First-principles data

DFT-r2SCAN run on Ti2VO5 (100) (space group C2/c, monoclinic) finished: surface formation energy = 1.32 J m-2
r²SCAN+rVV10 run on CsCl-type RuGa (110) finished: surface formation energy = 2.22 J m-2